marcasite FeTe₂ (Pnnm, orthorhombic) by MACE-MPA-0 (machine-learned potential) -> lowest Γ-point phonon frequency excluding acoustic modes (imaginary reported as negative) 91.07 cm^-1
LaPt₂Ga₂ (P4/nmm, tetragonal) by HSEsol -> lowest Γ-point phonon frequency excluding acoustic modes (imaginary reported as negative) 55.45 cm^-1
CaCuBi (P6₃mc, hexagonal) by PBEsol -> lowest Γ-point phonon frequency excluding acoustic modes (imaginary reported as negative) 70.87 cm^-1
Ti6Co4Si3Ge3 (Amm2) by SevenNet-0 (machine-learned potential) -> lowest Γ-point phonon frequency excluding acoustic modes (imaginary reported as negative) 55.24 cm^-1
La₈P₃NS₃ (R3̄m, rhombohedral) by PET-OMat-S (machine-learned potential) -> lowest Γ-point phonon frequency excluding acoustic modes (imaginary reported as negative) 76.78 cm^-1
Ba2FePbO6 (P4/mmm) by MACE-MPA-0 (machine-learned potential) -> lowest Γ-point phonon frequency excluding acoustic modes (imaginary reported as negative) -122.0 cm^-1
Co₃Pt₅ (Pmm2, orthorhombic) by EAM (force field) -> lowest Γ-point phonon frequency excluding acoustic modes (imaginary reported as negative) 40.37 cm^-1
Mg₂ScCd (I4/mmm, tetragonal) by PET-OMat-S (machine-learned potential) -> lowest Γ-point phonon frequency excluding acoustic modes (imaginary reported as negative) 63.52 cm^-1
ordered Zr₀.₅Ti₀.₅FeIrIn (P4̄m2, tetragonal) by PET-OMat-S (machine-learned potential) -> lowest Γ-point phonon frequency excluding acoustic modes (imaginary reported as negative) 81.87 cm^-1
La₂TaPt₄Si₃ (P4̄m2, tetragonal) by PBEsol -> lowest Γ-point phonon frequency excluding acoustic modes (imaginary reported as negative) 64.29 cm^-1
Ba₂Ti₂SnO₈ (C2/m, monoclinic) by PBEsol -> lowest Γ-point phonon frequency excluding acoustic modes (imaginary reported as negative) -52.11 cm^-1, relative permittivity ε_r (electronic contribution, averaged over directions) 4.474, directionally averaged long-wavelength refractive index 2.115
MoNi₅ (P6̄2m, hexagonal) by EAM (force field) -> lowest Γ-point phonon frequency excluding acoustic modes (imaginary reported as negative) 113.0 cm^-1
Ni₅CuGe₂ (R3̄m, rhombohedral) by PBEsol -> lowest Γ-point phonon frequency excluding acoustic modes (imaginary reported as negative) 78.38 cm^-1
C₁₄H₁₆N₂O₆ (P1̄, triclinic), 8 GPa by PET-MAD-S 1.6+D3(BJ) (machine-learned potential) -> lowest Γ-point phonon frequency excluding acoustic modes (imaginary reported as negative) 120.9 cm^-1
C₆H₂F₄O₂ (P2₁/c, monoclinic), biaxial ε_∥ = +3%, (010) plane by r²SCAN+D3(BJ) -> lowest Γ-point phonon frequency excluding acoustic modes (imaginary reported as negative) 41.76 cm^-1
GeBiTe₃ (R3̄, rhombohedral) by MACE-MPA-0+D3(BJ) (machine-learned potential) -> lowest Γ-point phonon frequency excluding acoustic modes (imaginary reported as negative) 38.63 cm^-1